At the DD-r²SCANH with spin-orbit coupling level, TlZnMoO4(OH) (space group Pnma) shows a smallest vertical gap relative to the band gap Eg, both from DD-r2SCANH of 0.00 eV. At the r2SCAN meta-GGA level, orthorhombic Ti2TcB2 (space group Cmmm, no. 65) shows an average volume per atom of 11 Å3/atom. According to DD-r²SCANH with spin-orbit coupling, Sr2GaNbO6 (space group R-3) has a smallest vertical gap relative to the band gap Eg, both from DD-r2SCANH of 0.00 eV. According to HSE06+D3, SbAs (space group P63mc) has an enthalpy of formation of 0.2 eV/atom. According to PBEsol with the coupling to phonons, tetragonal Li5La3 (space group P4/mmm, no. 123) has a Sommerfeld coefficient of 27.16 mJ/(mol K²). According to DFT-LDA, YMgAl (space group P-62m) has an enthalpy of formation of -0.3 eV/atom. At the r2SCAN meta-GGA level, LiPbAlS4 (space group I-4) shows a theoretical band-gap energy of 1.6 eV. According to r2SCAN meta-GGA, rhombohedral Li2ZnSe2 (space group R3m, no. 160) has an average volume per atom of 20 Å3/atom. At the r2SCAN meta-GGA level, tetragonal Cu2TlGa5 (space group P4/nmm, no. 129) shows a magnetic moment per atom of 0.0 μ_B/atom. According to DFT (PBEsol), the (1 1 1) face of cubic TiAu2Cd (space group Fm-3m, no. 225) (different surface termination) has an E_surf of 1.4 J m⁻². According to DFT (PBEsol), tetragonal Au2Ga2Sb (space group I4/mmm, no. 139) (wavelength: 633, thickness: 10) has a plasma energy (minimum over polarisation directions) of 6.04 eV, a plasma frequency anisotropy ωp,mid/ωp,max along the principal axes of 1, a R(633 nm) of 71 %, a plasmonic figure of merit −ε′/ε″ at 633 nm of 0.78, a L* of 87 and an a* of 0.00. As measured, BaTiO3 (R3m) has a static permittivity of 500 (trigonal perovskite, 173 to 203 K, approximate, below 100 MHz). At the DFT (PBEsol) level, rhombohedral barium titanate shows a static dielectric constant κ of 57. At the HSE06 hybrid DFT level, MgSc2O4 (space group Imma) shows a theoretical band-gap energy of 6.0 eV. At the at 0 K, r²SCAN+rVV10 level, triclinic Hg2ZnTe2I2 (space group P1, no. 1) shows a largest clamped electro-optic coefficient of 21.05 pm/V, a maximum n³r (clamped) of 368.0 pm/V and a maximum clamped electro-optic figure of merit n³r/ε (ε along the field) of 25.38 pm/V. At the r2SCAN meta-GGA level, tetragonal CaLaTc4Si4 (space group P4/nmm, no. 129) shows a volumetric mass density of 6.32 g cm⁻³, an energy relative to competing phases of 26 meV/atom, a cohesive energy (E_coh) of 5.53 eV/atom and a DOS at the Fermi level of 0.68 per eV per atom. At the DFT (PBE) level, LiIrAuIn4 (space group P4/mmm) shows a volumetric mass density of 9.83 g cm⁻³, an energy relative to competing phases of -12 meV/atom, a cohesive energy (E_coh) of 3.33 eV/atom and a DOS at the Fermi level of 0.38 per eV per atom.